Na<sub>3</sub>PSe<sub>4</sub> in Pmn2<sub>1</sub> was studied in DFT (PBEsol) (remark: without LO-TO splitting), where its maximum zone-center phonon frequency (no LO-TO splitting) equals 438 cm^-1.
Y<sub>3</sub>PdCd<sub>2</sub> in P4/mmm was studied in PBEsol+DMFT, where its largest long-lived d-shell local moment in the paramagnetic state equals 0.011 μB, its maximum short-time (τ = 0) d-shell moment equals 0.746 μB and its ratio of the quasiparticle effective mass to the band mass equals 1.002.
Within DFT (PBEsol), Ni<sub>6</sub>Ga<sub>4</sub>AlSi in I4/mmm is found to have a second-order elastic constant C<sub>33</sub> of 204.8 GPa, a second-order elastic constant C<sub>44</sub> of 95.14 GPa, a ν (Hill average) of 0.365, a longitudinal sound velocity v<sub>l</sub> (polycrystalline) of 5.569 km s⁻¹, a v<sub>t</sub> (polycrystal) of 2.566 km s⁻¹ and a θ<sub>D</sub> from elastic constants of 379.9 K.
In<sub>2</sub>Al<sub>2</sub>PSb<sub>3</sub> in P3m1 was studied in DFT (PBEsol), where its mean atomic volume equals 29 A^3/atom.
KTaN<sub>2</sub> in I-42d was studied in PET-MAD-S 1.6+D3(BJ) (machine-learned potential), where its mean atomic volume equals 18 A^3/atom.
Within DFT (PBEsol), LaZnAl in C2/m is found to have a theoretical bandgap of 0.0 eV.
Within MACE-MPA-0 (machine-learned potential), Mg<sub>3</sub>Sc<sub>2</sub>Os in P4/mmm is found to have an E<sub>f</sub> of -0.2 eV/atom.
CsLiCdTe<sub>2</sub> in I-4m2 was studied in HSE06 hybrid DFT, where its length of lattice vector a equals 4.664 angstrom, its c-axis lattice parameter equals 15.89 angstrom, its density equals 4.876 g/cm^3, its mean nearest-neighbor separation equals 3.096 angstrom and its average distance between Te and its 4 nearest neighbours equals 2.862 angstrom.
Y<sub>3</sub>PdHg<sub>2</sub> in P-3m1 was studied in DFT (PBEsol), where its density of states within about 0.2 eV of the Fermi energy equals 0.592 states/eV per atom, its Voigt–Reuss–Hill shear modulus equals 31.21 GPa, its Hill Young's modulus E<sub>H</sub> equals 83.13 GPa, its second-order elastic constant C<sub>11</sub> equals 126.9 GPa, its second-order elastic constant C<sub>12</sub> equals 64.56 GPa and its second-order elastic constant C<sub>13</sub> equals 55.22 GPa.
Sr2CdSb2 in Cmc21 (on the lattice of Sr2MgSb2) was studied in r2SCAN meta-GGA, where its mean nearest-neighbor separation equals 3.074 angstrom and its mean Cd-site bond distance (CN = 4) equals 2.947 angstrom.
Within mTASK, Ga in Cmcm (at 12 GPa) (remark: doubtful) is found to have an average Fermi velocity of 17.42 10⁵ m/s.
Within PBEsol+D3(BJ), RbLiCaTe<sub>2</sub> in I-4m2 (remark: doubtful: it includes the strain energy of another functional's geometry) is found to have an E<sub>f</sub> of -1.1 eV/atom.